When interstitial Cu in CuAu-ordered CuInS2 in P-4m2 (in the growth that favours it most) is calculated with r2SCAN with HSE06 band edges, the formation energy ΔE_f with the Fermi level at the center of the bandgap is 1.11 eV. We ran r2SCAN+rVV10 with HSE06 band edges on a Se_i center in ordered Hg0.5Zn0.5Se in Pna21, orthorhombic (in the growth that favours it most) and found that its formation energy ΔE_f with the Fermi level at the center of the bandgap is 1.53 eV.